We ran PBE0-D3(BJ)/SMD//B3LYP-D4 on Ge–S bond cleavage in GeH2(OH)-SGeH3 (a cluster model of GeS2) by HBr in aqueous solution (3 additional explicit water molecules, 1 M preassociated etchant, direct pathway without adduct formation) (remark: this method missed its lab check) and found that its Gibbs free energy of association of the separated reactants into the reactant complex at 25 °C is 6.9 kJ mol⁻¹, its activation free energy with respect to the isolated reactants at 25 °C (Ge–S scission with Ge–Br formation and H transfer) is 66.6 kJ mol⁻¹ and its ΔGPC relative to isolated reactants (T = 25 °C) is 39.3 kJ mol⁻¹.
When the aqueous cleavage of the B-O bond of [B(OH)3-OH]⁻ by H2O2 (keeping its O-O bond) (3 further explicit waters, etchant at 1 mol/L, dissociative path) is calculated with DLPNO-CCSD(T)/CBS//B3LYP-D4 plus ωB97M-V/SMD solvation (remark: this method missed its lab check), the Gibbs free energy of association of the separated reactants into the reactant complex at 25 °C is 8.6 kJ mol⁻¹, the Gibbs energy of the first transition state relative to the separated reactants (B-O breaks and H transfer, 25 °C) is 55.0 kJ/mol, the G(intermediate) − G(separated reactants) at 25 °C (bond cleaved, no new bond in its place) is 14.6 kJ mol⁻¹, the Gibbs free energy of TS2 (B–O bond formation) relative to the separated reactants at 25 °C is 40.7 kJ mol⁻¹ and the ΔGPC relative to isolated reactants (T = 25 °C) is 0.8 kJ mol⁻¹.
When the aqueous oxidation of the Si-Si bond of SiH2(OH)-Si(GeH3)3 (a cluster model of SiGe) by H2O2 (3 further explicit waters, etchant at 1 mol/L, multistep oxidation) is calculated with ωB97M-V/C-PCM//B3LYP-D4 (remark: this method missed its lab check), the Gibbs free energy of association of the separated reactants into the reactant complex at 25 °C is 30.2 kJ mol⁻¹, the Gibbs free energy of the first intermediate (adduct) relative to the separated reactants at 25 °C is 86.7 kJ mol⁻¹, the free energy of intermediate 2 (an adduct) with respect to the isolated reactants at 25 °C is 43.4 kJ mol⁻¹, the Gibbs energy of the third transition state relative to the separated reactants (Si-O forms, Si-Si breaks, O-O breaks and 2 H transfers, 25 °C) is 93.4 kJ/mol and the ΔGPC relative to isolated reactants (T = 25 °C) is -477.2 kJ mol⁻¹.
When the wet-etch step in which aqueous HF cleaves the Ge-H bond of SiGe (modeled as the cluster Ge(GeH3)2(SiH3)-H) (direct reaction in 1 M etchant without forming an adduct, 3 extra explicit solvent waters) is calculated with PBE0-D3(BJ)/SMD//B3LYP-D4 (remark: this method missed its lab check), the Gibbs free energy of association of the separated reactants into the reactant complex at 25 °C is 26.9 kJ mol⁻¹, the ΔG‡ vs. separated reactants (Ge–F formation, Ge–H cleavage, H transfer, 25 °C) is 143.8 kJ mol⁻¹ and the ΔGPC relative to isolated reactants (T = 25 °C) is 33.5 kJ mol⁻¹.
We ran ωB97M-V/SMD//B3LYP-D4 on the aqueous Ti(OH)3-OTi(OH)3 + Cl⁻ reaction (Ti–O cleavage, TiO2 cluster model) (extra explicit waters: 3, etchant: 1 M, path: new group binds to the metal first) (remark: this method missed its lab check; includes the metal's uptake of water; the metal may hold too few waters; forms with a further bridge, which can be much lower, were left out) and found that its Gibbs free energy of association of the separated reactants into the reactant complex at 25 °C is -0.2 kJ mol⁻¹, its free energy of the Ti–Cl bond-forming transition state TS1 relative to the isolated reactants at 25 °C is 56.4 kJ mol⁻¹, its free energy at 25 °C of the intermediate with the bond unbroken and a new non-aqua ligand on the metal centre, relative to the isolated reactants is 34.7 kJ mol⁻¹, its free energy of the second transition state (Ti–O bond breaking) relative to the isolated reactants at 25 °C is 56.5 kJ mol⁻¹ and its ΔGPC relative to isolated reactants (T = 25 °C) is 44.2 kJ mol⁻¹.
When the reaction in which HF2⁻, accompanied by NH4⁺, splits the Si–N bond of the silicon nitride model fragment Si(NH2)3-NHSiH3 in an aqueous medium (explicit solvation by 3 extra waters, 1 molar etchant in preassociated form, associative channel) is calculated with r²SCAN-D4/SMD//B3LYP-D4 (remark: this method missed its lab check), the Gibbs free energy of association of the separated reactants into the reactant complex at 25 °C is -0.3 kJ mol⁻¹, the free energy of the Si–F bond-forming transition state TS1 relative to the isolated reactants at 25 °C is 10.3 kJ mol⁻¹, the Gibbs free energy of the first intermediate (adduct) relative to the separated reactants at 25 °C is -42.5 kJ mol⁻¹, the free energy of intermediate 2 (an adduct) with respect to the isolated reactants at 25 °C is -14.6 kJ mol⁻¹, the Gibbs energy ΔG of transition state 3 (hydrogen transfer step) with respect to infinitely separated reactants at 25 °C is -4.0 kJ mol⁻¹ and the relative free energy ΔG of the adduct INT3 at 25 °C with the separated reactants as reference is -1.6 kJ mol⁻¹.
We ran r²SCAN-D4/SMD//B3LYP-D4 on the aqueous cleavage of the Si-N bond of Si(NH2)3-NHSiH3 (a cluster model of silicon nitride) by water (helped by acetic acid) (extra explicit waters: 3, etchant: 1 M, mechanism: associative) (remark: this method missed its lab check) and found that its Gibbs free energy of association of the separated reactants into the reactant complex at 25 °C is -4.9 kJ mol⁻¹, its free energy of the Si–O bond-forming transition state TS1 relative to the isolated reactants at 25 °C is 20.7 kJ mol⁻¹, its Gibbs free energy of the first intermediate (adduct) relative to the separated reactants at 25 °C is -11.1 kJ mol⁻¹, its free energy of intermediate 2 (an adduct) with respect to the isolated reactants at 25 °C is -14.4 kJ mol⁻¹, its Gibbs energy ΔG of transition state 3 (hydrogen transfer step) with respect to infinitely separated reactants at 25 °C is -2.1 kJ mol⁻¹ and its relative free energy ΔG of the adduct INT3 at 25 °C with the separated reactants as reference is -37.1 kJ mol⁻¹.
When the aqueous oxidation of the Si-H bond of Si(SiH3)3-H (a cluster model of silicon) by HO2⁻ (3 further explicit waters, etchant at 1 mol/L, multistep oxidation) is calculated with PBE0-D3(BJ)/SMD//B3LYP-D4 (remark: this method missed its lab check), the Gibbs free energy of association of the separated reactants into the reactant complex at 25 °C is 26.1 kJ mol⁻¹, the free energy of the Si–O bond-forming transition state TS1 relative to the isolated reactants at 25 °C is 40.9 kJ mol⁻¹, the ΔG of the adduct intermediate with respect to the separate reactants at 25 °C is 31.0 kJ mol⁻¹, the ΔG(25 °C) for separated reactants → TS2 (Si–H and O–O cleavage with H–O formation and H transfer) is 76.1 kJ mol⁻¹ and the ΔGPC relative to isolated reactants (T = 25 °C) is -403.7 kJ mol⁻¹.
When the aqueous cleavage of the Sn-O bond of Sn(OH)3-OZn(OH)(H2O)2 (a cluster model of an oxide of In, Ga, Zn or Sn, such as IGZO or ITO) by HF with H3O⁺ (3 additional explicit water molecules, 1 M preassociated etchant, incoming ligand binds to the metal first) is calculated with ωB97M-V/SMD//B3LYP-D4 (remark: this method missed its lab check; includes the metal's uptake of water; the metal may hold too few waters; forms with a further bridge, which can be much lower, were left out), the Gibbs free energy of association of the separated reactants into the reactant complex at 25 °C is -135.0 kJ mol⁻¹, the free energy of the Sn–F bond-forming transition state TS1 relative to the isolated reactants at 25 °C is -122.0 kJ mol⁻¹, the ΔG for forming the first intermediate, with the bond unbroken and a new non-water ligand on the metal, from the separate reactants at 25 °C is -182.9 kJ mol⁻¹, the relative Gibbs energy of TS2 (2 H transfers, 25 °C, separated reactants = 0) is -142.8 kJ mol⁻¹, the second-intermediate free energy referenced to the free reactants (bond not yet broken, entering group other than water bonded to the metal, 25 °C) is -146.8 kJ mol⁻¹ and the ΔGPC relative to isolated reactants (T = 25 °C) is -159.5 kJ mol⁻¹.
When Si-Si cleavage by OH⁻(aq) in SiGeSn modeled as the Si(SiH3)(SnH3)(OH)-SiH3 cluster (extra explicit waters: 3, etchant: 1 M, mechanism: associative) is calculated with PBE0-D3(BJ)/SMD//B3LYP-D4 (remark: this method missed its lab check), the Gibbs free energy of association of the separated reactants into the reactant complex at 25 °C is -20.3 kJ mol⁻¹, the Gibbs free energy of the first transition state (Si-O bond formation and H transfer) relative to the separated reactants at 25 °C is 36.5 kJ mol⁻¹, the Gibbs free energy of the first intermediate (adduct) relative to the separated reactants at 25 °C is 33.3 kJ mol⁻¹, the G(INT2) − G(separated reactants) at 25 °C (bond broken, new group on the center) is 11.0 kJ mol⁻¹, the Gibbs energy ΔG of transition state 3 (hydrogen transfer step) with respect to infinitely separated reactants at 25 °C is 10.6 kJ mol⁻¹ and the ΔGPC relative to isolated reactants (T = 25 °C) is -72.9 kJ mol⁻¹.
When the aqueous cleavage of the Si-O bond of SiH(SiH3)2-OH (a cluster model of silicon) by HF2⁻ (3 further explicit waters, etchant at 1 mol/L, associative path) is calculated with ωB97M-V/C-PCM//B3LYP-D4 (remark: this method missed its lab check), the Gibbs free energy of association of the separated reactants into the reactant complex at 25 °C is 21.7 kJ mol⁻¹, the G(TS1) − ΣG(isolated reactants) at 25 °C (Si–F bond formation and 2 H transfers) is 52.3 kJ mol⁻¹, the ΔG of the adduct intermediate with respect to the separate reactants at 25 °C is 30.5 kJ mol⁻¹, the relative Gibbs energy of TS2 at 25 °C (Si-O cleavage and 2 H transfers, separated reactants set to zero) is 49.8 kJ mol⁻¹ and the ΔGPC relative to isolated reactants (T = 25 °C) is 2.9 kJ mol⁻¹.
We ran ωB97M-V/SMD//B3LYP-D4 on the aqueous cleavage of the Si-O bond of Si(CH(CH3)2)(OH)2-OSiH3 (a cluster model of a low-k film or a silane's monolayer) by water (associative mechanism, in pure water, 3 extra water molecules treated explicitly) (remark: this method missed its lab check) and found that its Gibbs free energy of association of the separated reactants into the reactant complex at 25 °C is 11.0 kJ mol⁻¹, its ΔG of the adduct intermediate with respect to the separate reactants at 25 °C is 112.1 kJ mol⁻¹ and its ΔGPC relative to isolated reactants (T = 25 °C) is 30.6 kJ mol⁻¹.
We ran DLPNO-CCSD(T)/CBS//B3LYP-D4 plus ωB97M-V/SMD solvation on the hydrolytic cleavage of the Si-Si bond of Si(SiH3)(OH)F-SiH3 in liquid water (cluster model for Si) (associative mechanism, in pure water, 3 extra water molecules treated explicitly) (remark: this method missed its lab check) and found that its Gibbs free energy of association of the separated reactants into the reactant complex at 25 °C is 15.7 kJ mol⁻¹, its G(TS1) − ΣG(isolated reactants) at 25 °C (Si–O bond formation and 2 H transfers) is 74.7 kJ mol⁻¹, its ΔG of the adduct intermediate with respect to the separate reactants at 25 °C is 72.4 kJ mol⁻¹, its TS2 free energy relative to the sum of the isolated reactants (Si-Si breaking, transfer of 3 H, T = 25 °C) is 95.3 kJ mol⁻¹ and its ΔGPC relative to isolated reactants (T = 25 °C) is -103.6 kJ mol⁻¹.
When the acid hydrolysis of the Si–Cl bond in SiH2(SiH3)–Cl (a cluster model of halogen-etched silicon) by H3O⁺ in aqueous solution (extra explicit waters: 3, etchant: 1 M, mechanism: associative) is calculated with LC-ωPBE-D3(BJ)/SMD//B3LYP-D4 (remark: this method missed its lab check; probably too high, as the hydronium must stay beside the bond), the Gibbs free energy of association of the separated reactants into the reactant complex at 25 °C is 35.7 kJ mol⁻¹, the ΔG of the adduct intermediate with respect to the separate reactants at 25 °C is 54.6 kJ mol⁻¹, the Gibbs free energy of TS2 (Si–Cl bond cleavage with H transfer) relative to the separated reactants at 25 °C is 68.7 kJ mol⁻¹ and the ΔGPC relative to isolated reactants (T = 25 °C) is 59.9 kJ mol⁻¹.
We ran r²SCAN-D4/SMD//B3LYP-D4 on the aqueous cleavage of the B-N bond of B(OH)2-NHB(NH2)2 (a cluster model of boron nitride) by F⁻ (extra explicit waters: 3, etchant: 1 M, mechanism: associative) (remark: this method missed its lab check) and found that its Gibbs free energy of association of the separated reactants into the reactant complex at 25 °C is 16.3 kJ mol⁻¹, its free energy of the B–F bond-forming transition state TS1 relative to the isolated reactants at 25 °C is 62.2 kJ mol⁻¹, its Gibbs free energy of the first intermediate (adduct) relative to the separated reactants at 25 °C is 46.0 kJ mol⁻¹, its relative Gibbs energy of TS2 (hydrogen transfer, 25 °C, separated reactants as zero) is 56.5 kJ mol⁻¹, its free energy of intermediate 2 (an adduct) with respect to the isolated reactants at 25 °C is 50.3 kJ mol⁻¹ and its Gibbs energy ΔG of transition state 3 (hydrogen transfer step) with respect to infinitely separated reactants at 25 °C is 54.1 kJ mol⁻¹.
When the aqueous oxidation of the Ge-Ge bond of GeH(SiH3)2-GeH3 (a cluster model of SiGe) by peracetic acid (concerted oxidation with 3 additional explicit waters, etchant concentration 1 mol L⁻¹) is calculated with ωB97M-V/SMD//B3LYP-D4 (remark: this method missed its lab check), the Gibbs free energy of association of the separated reactants into the reactant complex at 25 °C is 20.6 kJ mol⁻¹ and the ΔGPC relative to isolated reactants (T = 25 °C) is -321.2 kJ mol⁻¹.
When Si(CH3)2F–OSiH3 + OH⁻(aq) (Si–O cleavage, low-k SiCOH cluster model) (extra explicit waters: 3, etchant: 1 M, mechanism: associative) is calculated with ωB97M-V/C-PCM//B3LYP-D4 (remark: this method missed its lab check), the Gibbs free energy of association of the separated reactants into the reactant complex at 25 °C is 45.5 kJ mol⁻¹, the free energy of the Si–O bond-forming transition state TS1 relative to the isolated reactants at 25 °C is 48.0 kJ mol⁻¹, the ΔG of the adduct intermediate with respect to the separate reactants at 25 °C is 20.2 kJ mol⁻¹, the free energy of the second transition state (Si–O bond breaking) relative to the isolated reactants at 25 °C is 30.7 kJ mol⁻¹ and the ΔGPC relative to isolated reactants (T = 25 °C) is -5.6 kJ mol⁻¹.
We ran r²SCAN-D4/SMD//B3LYP-D4 on Si–N bond cleavage by aqueous OH⁻ in the silicon nitride cluster model Si(NH2)2(OH)-NHSiH3 (no further explicit waters, etchant at 1 mol/L, associative path) (remark: this method missed its lab check; with so few waters the separated reactants lie too high, so the etchant seems too reactive) and found that its Gibbs free energy of association of the separated reactants into the reactant complex at 25 °C is -38.6 kJ mol⁻¹, its Gibbs free energy of the first transition state (Si-O bond formation and H transfer) relative to the separated reactants at 25 °C is 27.3 kJ mol⁻¹, its ΔG of the adduct intermediate with respect to the separate reactants at 25 °C is -14.6 kJ mol⁻¹, its Gibbs free energy of TS2 (Si–N bond cleavage with H transfer) relative to the separated reactants at 25 °C is 31.7 kJ mol⁻¹ and its ΔGPC relative to isolated reactants (T = 25 °C) is -53.5 kJ mol⁻¹.
We ran ωB97M-V/SMD//B3LYP-D4 on the aqueous cleavage of the Ga-O bond of Ga(OH)2(H2O)-OGa(OH)2(H2O) (a cluster model of Ga2O3) by H2SO4 (3 further explicit waters, etchant at 1 mol/L, its parts already together, a path on which the metal first binds the new group) (remark: this method missed its lab check; includes the metal's uptake of water; the metal may hold too few waters; forms with a further bridge, which can be much lower, were left out) and found that its Gibbs free energy of association of the separated reactants into the reactant complex at 25 °C is -38.9 kJ mol⁻¹, its free energy of the Ga–O bond-forming transition state TS1 relative to the isolated reactants at 25 °C is -21.2 kJ mol⁻¹, its free energy at 25 °C of the intermediate with the bond unbroken and a new non-aqua ligand on the metal centre, relative to the isolated reactants is -71.3 kJ mol⁻¹, its free energy of the second transition state (Ga–O bond breaking) relative to the isolated reactants at 25 °C is -14.6 kJ mol⁻¹ and its ΔGPC relative to isolated reactants (T = 25 °C) is -43.4 kJ mol⁻¹.
When the aqueous oxidation of the Si-Si bond of Si(SiH3)(PH2)(OH)-SiH3 (a cluster model of silicon with phosphorus) by HO2⁻ (1 M etchant, +3 explicit H2O, multi-step oxidation) is calculated with ωB97M-V/SMD//B3LYP-D4 (remark: this method missed its lab check), the Gibbs free energy of association of the separated reactants into the reactant complex at 25 °C is -16.1 kJ mol⁻¹, the free energy of the Si–O bond-forming transition state TS1 relative to the isolated reactants at 25 °C is 17.0 kJ mol⁻¹, the ΔG of the adduct intermediate with respect to the separate reactants at 25 °C is -4.5 kJ mol⁻¹, the relative Gibbs energy of TS2 at 25 °C (forming Si-O, breaking Si-Si and O-O, transferring H, separated reactants = 0) is 20.2 kJ mol⁻¹ and the ΔGPC relative to isolated reactants (T = 25 °C) is -542.0 kJ mol⁻¹.
We ran ωB97M-V/C-PCM//B3LYP-D4 on the aqueous reaction between the F⁻ anion and Si(OH)3-CH2SiH3 (a cluster analogue of SiC or SiCO) that breaks the Si–C linkage (extra explicit waters: 3, etchant: 1 M, mechanism: associative) (remark: this method missed its lab check) and found that its Gibbs free energy of association of the separated reactants into the reactant complex at 25 °C is 5.6 kJ mol⁻¹, its ΔG of the adduct intermediate with respect to the separate reactants at 25 °C is 34.4 kJ mol⁻¹, its free energy of the second transition state (Si–C bond breaking and hydrogen transfer) relative to the isolated reactants at 25 °C is 125.6 kJ mol⁻¹ and its ΔGPC relative to isolated reactants (T = 25 °C) is -55.5 kJ mol⁻¹.
We ran LC-ωPBE-D3(BJ)/SMD//B3LYP-D4 on the splitting of the B–O bond of B(OH)2-OSi(OH)3 (a molecular model of borosilicate glass) on reaction with H3PO4 in water (extra explicit waters: 2, etchant: 1 M, mechanism: associative) (remark: this method missed its lab check) and found that its Gibbs free energy of association of the separated reactants into the reactant complex at 25 °C is 14.7 kJ mol⁻¹, its free energy of the B–O bond-forming transition state TS1 relative to the isolated reactants at 25 °C is 33.0 kJ mol⁻¹, its Gibbs free energy of the first intermediate (adduct) relative to the separated reactants at 25 °C is 22.0 kJ mol⁻¹, its free energy of intermediate 2 (an adduct) with respect to the isolated reactants at 25 °C is 41.2 kJ mol⁻¹, its free energy of the third transition state (B-O bond breaking) with respect to the isolated reactants at 25 °C is 54.1 kJ mol⁻¹ and its ΔGPC relative to isolated reactants (T = 25 °C) is 30.8 kJ mol⁻¹.
We ran ωB97M-V/SMD//B3LYP-D4 on the Ga(OH)2(H2O)-AsH2 + HO2⁻ reaction in aqueous solution (Ga–As bond oxidation, GaAs cluster model) (1 M etchant, +3 explicit H2O, multi-step oxidation) (remark: this method missed its lab check; includes the metal's uptake of water; the metal may hold too few waters) and found that its Gibbs free energy of association of the separated reactants into the reactant complex at 25 °C is -40.2 kJ mol⁻¹, its Gibbs energy of the first intermediate relative to the separated reactants (with the bond whole and no new group other than water on the metal after the oxidant has split, 25 °C) is -288.6 kJ/mol, its Gibbs free energy of TS2 (Ga–O bond formation) relative to the separated reactants at 25 °C is -263.6 kJ mol⁻¹, its Gibbs energy of the second intermediate relative to the separated reactants (with the bond whole and a new group other than water on the metal after the oxidant has split, 25 °C) is -269.0 kJ/mol, its G_rel of TS3 (breaking Ga···As bond, 2 H transfers, zero at separated reactants, 25 °C) is -254.9 kJ mol⁻¹ and its ΔGPC relative to isolated reactants (T = 25 °C) is -358.6 kJ mol⁻¹.
We ran ωB97M-V/SMD//B3LYP-D4 on the splitting of the silicon model compound SiH2(SiH3)-SiH3 at the Si-Si bond by the HF2⁻ anion in water (extra explicit waters: 3, etchant: 1 M, mechanism: associative) (remark: this method missed its lab check) and found that its Gibbs free energy of association of the separated reactants into the reactant complex at 25 °C is 29.6 kJ mol⁻¹, its G(TS1) − ΣG(isolated reactants) at 25 °C (Si–F bond formation and 2 H transfers) is 71.5 kJ mol⁻¹, its Gibbs free energy of the first intermediate (adduct) relative to the separated reactants at 25 °C is 63.3 kJ mol⁻¹, its G(INT2) − G(separated reactants) at 25 °C (bond broken, new group on the center) is 97.9 kJ mol⁻¹, its Gibbs energy at 25 °C of the third reaction intermediate (bond broken, new group bonded to the center) minus that of the separated reactants is 96.1 kJ mol⁻¹ and its Gibbs free energy of the fourth transition state (2 H transfers) relative to the separated reactants at 25 °C is 96.7 kJ mol⁻¹.
When the aqueous cleavage of the Si-O bond of Si(CH3)3-OSi(CH3)2(OSi(CH3)3) by acid hydrolysis with H3O⁺ (direct reaction in 1 M etchant without forming an adduct, 3 extra explicit solvent waters) is calculated with LC-ωPBE-D3(BJ)/SMD//B3LYP-D4 (remark: this method missed its lab check; probably too high, as the hydronium must stay beside the bond), the Gibbs free energy of association of the separated reactants into the reactant complex at 25 °C is 22.7 kJ mol⁻¹, the Gibbs energy of the transition state relative to the separated reactants (Si-O forms and Si-O breaks, 25 °C) is 89.0 kJ/mol and the ΔGPC relative to isolated reactants (T = 25 °C) is 35.3 kJ mol⁻¹.
We ran DLPNO-CCSD(T)/CBS//B3LYP-D4 plus ωB97M-V/SMD solvation on B–O bond cleavage in B(OH)2-OB(OH)2 (a cluster model of B2O3) by HF in aqueous solution (extra explicit waters: 3, etchant: 1 M, mechanism: associative) (remark: this method missed its lab check) and found that its Gibbs free energy of association of the separated reactants into the reactant complex at 25 °C is 21.8 kJ mol⁻¹, its Gibbs free energy of the first transition state (B-F bond formation and H transfer) relative to the separated reactants at 25 °C is 57.5 kJ mol⁻¹, its Gibbs free energy of the first intermediate (adduct) relative to the separated reactants at 25 °C is 26.7 kJ mol⁻¹, its free energy of intermediate 2 (an adduct) with respect to the isolated reactants at 25 °C is 33.5 kJ mol⁻¹, its free energy of the third transition state (B-O bond breaking) with respect to the isolated reactants at 25 °C is 34.3 kJ mol⁻¹ and its ΔGPC relative to isolated reactants (T = 25 °C) is 12.6 kJ mol⁻¹.
When the cleavage of the Hf–O bond by aqueous OH⁻ in the Hf(OH)3-OHf(OH)3 cluster model of HfO2 (no further explicit waters, etchant at 1 mol/L, hydrolysis) is calculated with ωB97M-V/C-PCM//B3LYP-D4 (remark: this method missed its lab check; includes the metal's uptake of water; the metal may hold too few waters; with so few waters the separated reactants lie too high, so the etchant seems too reactive; forms with a further bridge, which can be much lower, were left out), the Gibbs free energy of association of the separated reactants into the reactant complex at 25 °C is -151.9 kJ mol⁻¹, the ΔGTS relative to the free reactants for Hf–O bond scission at 25 °C is -39.6 kJ mol⁻¹ and the ΔGPC relative to isolated reactants (T = 25 °C) is -30.2 kJ mol⁻¹.
We ran r²SCAN-D4/SMD//B3LYP-D4 on aqueous H2O2/F⁻ oxidation of the Ge-Si bond in a GeH2(SiH3)-SiH3 cluster representing SiGe (3 additional explicit water molecules, 1 M preassociated etchant, stepwise oxidation) (remark: this method missed its lab check) and found that its Gibbs free energy of association of the separated reactants into the reactant complex at 25 °C is 26.4 kJ mol⁻¹, its free energy of the Si–F bond-forming transition state TS1 relative to the isolated reactants at 25 °C is 45.9 kJ mol⁻¹, its Gibbs free energy of the first intermediate (bond intact) relative to the separated reactants at 25 °C is 39.3 kJ mol⁻¹, its free energy of the second transition state (Ge–Si bond breaking) relative to the isolated reactants at 25 °C is 58.0 kJ mol⁻¹, its free energy of INT2 (bond broken, no replacement group bound) with respect to the isolated reactants at 25 °C is 53.6 kJ mol⁻¹ and its Gibbs energy of the third intermediate relative to the separated reactants (with the bond broken and nothing in its place, 25 °C) is 50.8 kJ/mol.
When AcOOH-mediated oxidation of the silicon model compound SiH(SiH3)(OH)–SiH3 at its Si–Si bond in water (1 M etchant, +3 explicit H2O, multi-step oxidation) is calculated with LC-ωPBE-D3(BJ)/SMD//B3LYP-D4 (remark: this method missed its lab check), the Gibbs free energy of association of the separated reactants into the reactant complex at 25 °C is 17.1 kJ mol⁻¹, the ΔG of the adduct intermediate with respect to the separate reactants at 25 °C is 78.9 kJ mol⁻¹, the free energy of the second transition state (formation of the Si-O bond with cleavage of the Si-Si and O-O bonds) with respect to the isolated reactants at 25 °C is 101.9 kJ mol⁻¹ and the ΔGPC relative to isolated reactants (T = 25 °C) is -505.9 kJ mol⁻¹.
We ran ωB97M-V/C-PCM//B3LYP-D4 on the aqueous cleavage of the Si-C bond of SiF-CH2 at a corner of the cage Si4(CH2)6, whose other corners bear H (a cluster model of SiC) by F⁻ (extra explicit waters: 3, etchant: 1 M, mechanism: associative) (remark: this method missed its lab check) and found that its Gibbs free energy of association of the separated reactants into the reactant complex at 25 °C is 47.5 kJ mol⁻¹, its free energy of the Si–F bond-forming transition state TS1 relative to the isolated reactants at 25 °C is 92.4 kJ mol⁻¹, its ΔG of the adduct intermediate with respect to the separate reactants at 25 °C is 87.6 kJ mol⁻¹, its relative Gibbs energy of TS2 at 25 °C (Si-C cleavage and 2 H transfers, separated reactants = 0) is 159.1 kJ mol⁻¹ and its ΔGPC relative to isolated reactants (T = 25 °C) is -34.1 kJ mol⁻¹.
We ran ωB97M-V/SMD//B3LYP-D4 on the aqueous cleavage of the Si-H bond of Si(SiH3)(CH3)(OH)-H (a cluster model of silicon with carbon) by HF (extra explicit waters: 3, etchant: 1 M, mechanism: associative) (remark: this method missed its lab check) and found that its Gibbs free energy of association of the separated reactants into the reactant complex at 25 °C is 22.4 kJ mol⁻¹, its ΔG of the adduct intermediate with respect to the separate reactants at 25 °C is 68.1 kJ mol⁻¹, its ΔG(TS2, Si–H cleavage + H transfer) vs. separated reactants at 25 °C is 71.0 kJ mol⁻¹ and its ΔGPC relative to isolated reactants (T = 25 °C) is -81.4 kJ mol⁻¹.
When the aqueous cleavage of the Si-Si bond of SiH2(OH)-SiH2SiH3 (a cluster model of silicon) by F⁻ (3 further explicit waters, etchant at 1 mol/L, associative path) is calculated with PBE0-D3(BJ)/SMD//B3LYP-D4 (remark: this method missed its lab check), the Gibbs free energy of association of the separated reactants into the reactant complex at 25 °C is 16.1 kJ mol⁻¹, the free energy of the Si–F bond-forming transition state TS1 relative to the isolated reactants at 25 °C is 52.3 kJ mol⁻¹, the Gibbs free energy of the first intermediate (adduct) relative to the separated reactants at 25 °C is 35.3 kJ mol⁻¹, the free energy of the second transition state (Si–Si bond breaking) with respect to the isolated reactants at 25 °C is 50.6 kJ mol⁻¹, the G(INT2) − G(separated reactants) at 25 °C (bond broken, new group on the center) is 39.2 kJ mol⁻¹ and the Gibbs energy ΔG of transition state 3 (hydrogen transfer step) with respect to infinitely separated reactants at 25 °C is 35.6 kJ mol⁻¹.